SCAN+rVV10 predicts that UAgSn [P6$_{3}$/mmc] has a density of states within about 0.2 eV of the Fermi energy of 1.063 states/eV per atom, a degree of spin polarisation around E$_{F}$ of 47.34 % and a max. atomic spin moment m$_{s}$ of 2.996 μB.
MVS gives RuNi$_{2}$Al$_{3}$ [P4/mmm] a density of states within about 0.2 eV of the Fermi energy of 0.370 states/eV per atom.
HISS predicts that RhPt$_{5}$Cu$_{4}$ [P4/mmm] has a density of states within about 0.2 eV of the Fermi energy of 0.417 states/eV per atom.
MVS gives Hf$_{4}$AuGeC$_{2}$ [P$\bar{6}$m2] (+3% (0001) biaxial strain) a density of states within about 0.2 eV of the Fermi energy of 0.429 states/eV per atom.
r²SCAN predicts that BaHfSe3 [P63/mmc] (on the lattice of BaTiSe3) (remark: doubtful) has a density of states within about 0.2 eV of the Fermi energy of 0.113 states/eV per atom.
mTASK predicts that gamma''-NbNi$_{3}$ (uniaxially strained by +1% along [001]) has a density of states within about 0.2 eV of the Fermi energy of 0.363 states/eV per atom and a Fermi-surface average of v$_{F}$ of 4.559 10⁵ m/s.
PBEsol gives TiAg8 [I4/mmm] a density of states within about 0.2 eV of the Fermi energy of 0.689 states/eV per atom, a degree of spin polarisation around E$_{F}$ of 20.96 % and a max. atomic spin moment m$_{s}$ of 0.896 μB.
r2SCAN-L predicts that Mg$_{4}$Pt$_{3}$Hg [P4/mmm] has a density of states within about 0.2 eV of the Fermi energy of 0.297 states/eV per atom.
HSE06+D3(BJ) predicts that TaSe$_{2}$ [R$\bar{3}$m] has a density of states within about 0.2 eV of the Fermi energy of 0.426 states/eV per atom and a Fermi-surface average of v$_{F}$ of 6.269 10⁵ m/s.
MS-PBEl predicts that La2LuNiAl3Ge2 [Amm2] (+3% uniaxial strain along [010], other dimensions held) has a density of states within about 0.2 eV of the Fermi energy of 0.493 states/eV per atom.
AM05 predicts that In6Ag2Ga [P-3m1] has a density of states within about 0.2 eV of the Fermi energy of 0.381 states/eV per atom.
PBEsol gives Ta$_{2}$W$_{3}$Al$_{2}$ [R$\bar{3}$m] a density of states within about 0.2 eV of the Fermi energy of 0.663 states/eV per atom, a G$_{Hill}$ of 47.67 GPa, a VRH-averaged elastic modulus E of 133.2 GPa, a c$_{11}$ of 344.0 GPa, a c$_{12}$ of 172.3 GPa and a c$_{13}$ of 111.8 GPa.
PBEsol gives MnFeIr$_{2}$Co$_{2}$Pb$_{2}$ [P$\bar{4}$m2] (remark: doubtful: the average over energy may be far from the value at the Fermi level itself, and can even change the other way) a density of states within about 0.2 eV of the Fermi energy of 0.961 states/eV per atom.
HISS predicts that Zr$_{5}$Se$_{4}$ [I4/m] has a density of states within about 0.2 eV of the Fermi energy of 0.523 states/eV per atom.
OFR2 gives TiAgAl$_{3}$ [P3m1] (external pressure of 5 GPa) a density of states within about 0.2 eV of the Fermi energy of 0.590 states/eV per atom.
PBEsol gives GdCuO$_{3}$ [R$\bar{3}$c] a density of states within about 0.2 eV of the Fermi energy of 0.248 states/eV per atom, a degree of spin polarisation around E$_{F}$ of -1.95 % and a max. atomic spin moment m$_{s}$ of 6.790 μB.
PBEsol predicts that ZrPdGe4 [P2/m] has a density of states within about 0.2 eV of the Fermi energy of 0.472 states/eV per atom.
r²SCAN predicts that CaPt$_{2}$GaPb [P4/nmm] (-2.4% (001) biaxial strain, out-of-plane dimension fixed) has a density of states within about 0.2 eV of the Fermi energy of 0.440 states/eV per atom and a half-trace of the in-plane stress tensor (compression negative) of -5.118 GPa.
MN12-L predicts that Pt$_{2}$Cu$_{3}$Au$_{3}$ [P2/m] has a density of states within about 0.2 eV of the Fermi energy of 0.380 states/eV per atom.
HSE06 predicts that Ta$_{2}$Nb$_{3}$Te$_{4}$ [Cm] has a density of states within about 0.2 eV of the Fermi energy of 0.398 states/eV per atom.
r2SCAN+SOC predicts that Cu$_{2}$TiN$_{2}$ [P$\bar{3}$m1] has a density of states within about 0.2 eV of the Fermi energy of 0.184 states/eV per atom.
AM05 predicts that InAlPBi [P3m1] has a density of states within about 0.2 eV of the Fermi energy of 0.243 states/eV per atom and a Fermi-surface average of v$_{F}$ of 3.405 10⁵ m/s.
r²SCAN predicts that CoGe [P63/mmc] (started as wurtzite) has a density of states within about 0.2 eV of the Fermi energy of 0.911 states/eV per atom, a Fermi-surface average of v$_{F}$ of 3.338 10⁵ m/s and a ΔE (vs. C2/m phase) of 481.1 meV atom⁻¹.
r²SCAN predicts that ordered Hf$_{1.5}$Zr$_{0.5}$C [Pm] (+2% strain along [010], no Poisson relaxation) has a density of states within about 0.2 eV of the Fermi energy of 0.573 states/eV per atom, a ΔE vs. the undeformed cell of 5.947 meV atom⁻¹ and an applied uniaxial stress (σ > 0 for tension) of 5.585 GPa.